Simulation summary

* cubic Ar in Pm3̄n, pressurized to 1.5 GPa: HSE06+D3 computed E_g 10.17 eV [measured: Ar (solid) at ambient pressure: band gap 14.2 eV (ionization to conduction band bottom)]
* hexagonal CuLaO₂ in P6₃/mmc, +1% equibiaxial strain in (0001), other strain components zero: AM05 computed E_g 2.51 eV
* monoclinic In₂Mg in C2/c: HSE06 hybrid DFT computed E_g 0.00 eV
* tetragonal In₂MgSiN₄ in I4̄2m: r2SCAN+D3(BJ)-ATM computed E_g 1.72 eV
* triclinic In₃ZnPTe₄ in P1: BEEF-vdW computed E_g 0.65 eV
* tetragonal Sn₃NiBa in I4mm, +2% equibiaxial strain in (001), other strain components zero: PBEsol+DMFT computed E_g 0.00 eV
* FeC2N2SeS in Cm: optB86b-vdW (remark: not the ground state) computed E_g 0.00 eV
* RaCu2Cl6 in Immm: HSEsol (remark: doubtful: it relaxed to a cell whose proportions differ from the given one's by over 8%) computed E_g 0.00 eV
* cubic PbIrHfLi in F4̄3m: HSE06 hybrid DFT computed E_g 1.58 eV
* rhombohedral GaInNAs in R3m, -3% equibiaxial strain in (0001), other strain components zero: HSE06 hybrid DFT computed E_g 0.00 eV
* wurtzite MgO in P63mc: GGA-PBEsol computed E_g 3.37 eV [measured: MgO (Fm-3m): band gap 7.83 eV]
* rhombohedral Al₂TeSe in R3m: GW (G₀W₀@r2SCAN) computed E_g 2.03 eV
* rhombohedral Ca₄As₂BrI in R3̄m: HSE06 hybrid DFT computed E_g 2.23 eV
* monoclinic Ga₂AlCu₃O₆ in C2/m: HSE06 hybrid DFT computed E_g 2.80 eV
* tetragonal AgBa₄LiC₂O₁₀ in I4̄2m: GGA-PBEsol computed E_g 1.69 eV
* orthorhombic AlGa₅P₄Sb₂ in Pmm2, +0.75% (001) biaxial strain: GGA-PBEsol computed E_g 0.31 eV